Computed values

amorphous InGaZnO_x (In/Ga/Zn molar ratio 1/4/1), O atom (bonded to 3 Ga and 1 Zn; to 3 Ga without the defect; 3.20 Å from the defect) at an O vacancy holding two H (charge +2; as one H on metal and a hydroxyl; the missing O was bonded to 1 In, 1 Ga and 1 Zn; nearest metals Ga at 2.1 Å, Zn at 2.2 Å, In at 2.7 Å, Ga at 2.8 Å and Zn at 3.1 Å); DFT (r2SCAN) (remark: not checked against measurements; a learned potential made the glass; without the cell's charged background, about 0.2 eV higher per unit of positive charge; with the core hole its sign may differ); initial-state O 1s core-level shift (CLS) from the mean O binding energy in the defect-free film: 0.93 eV; ΔE_B(O 1s, initial state) with respect to the same site in the defect-free cell: 0.86 eV
amorphous In-Zn oxide (In:Zn = 1:2), O atom (bonded to 2 In and 2 Zn; 2.96 Å from the defect) at an O vacancy holding two H (charge +2; as one H on metal and a hydroxyl; the missing O was bonded to 2 In and 2 Zn; nearest metals In at 2.1 Å, Zn at 2.1 Å, Zn at 2.4 Å, In at 2.8 Å and Zn at 3.0 Å); DFT (r2SCAN) (remark: not checked against measurements; a learned potential made the glass; without the cell's charged background, about 0.2 eV higher per unit of positive charge; with the core hole its sign may differ); initial-state O 1s core-level shift (CLS) from the mean O binding energy in the defect-free film: 0.33 eV; ΔE_B(O 1s, initial state) with respect to the same site in the defect-free cell: 0.12 eV